Calculated properties

BaSrBiInS5 [#36] / r2SCAN+rVV10 / density: 5.02 g cm⁻³ / formation energy ΔE_cp relative to the most competing phases: 2 meV per atom / E_coh: 4.24 eV atom⁻¹
ZnGe2O5 [P21/c] / r2SCAN / density: 5.05 g cm⁻³ / formation energy ΔE_cp relative to the most competing phases: 108 meV per atom / E_coh: 4.61 eV atom⁻¹
Ti9N10 [#166] / r2SCAN / density: 5.26 g cm⁻³ / E_coh: 6.50 eV atom⁻¹ / DOS(E_F): 0.433 per eV per atom
Hf4Pt4InSn3 [#215] / r2SCAN / density: 12.72 g cm⁻³ / formation energy ΔE_cp relative to the most competing phases: 11 meV per atom / E_coh: 6.05 eV atom⁻¹ / DOS(E_F): 0.51 per eV per atom
LiZn2Be2AlS6 [#33] / r2SCAN / density: 2.94 g cm⁻³ / formation energy ΔE_cp relative to the most competing phases: 23 meV per atom / E_coh: 3.99 eV atom⁻¹
Ti6Re2Os3Hg5 [#47] / r2SCAN+rVV10 / density: 13.06 g cm⁻³ / formation energy ΔE_cp relative to the most competing phases: 28 meV per atom / E_coh: 5.11 eV atom⁻¹ / DOS(E_F): 0.36 per eV per atom
ZnAlON [#156] / r2SCAN / density: 4.63 g cm⁻³ / E_coh: 4.86 eV atom⁻¹
rock salt BaO [#225] / r2SCAN+rVV10 / density: 6.06 g cm⁻³ / E_coh: 5.37 eV atom⁻¹ [expt.: density 5.992 g/cm³ (rock salt, 298 K, X-ray density), cohesive energy 5.12 eV per atom (atomization enthalpy at 298 K, from measured heats, thermochemical cycle)]